First-principles data

When MgZrPd2 (space group Fm-3m) is calculated with HSE06, the V/N is 17.3 Å³ per atom.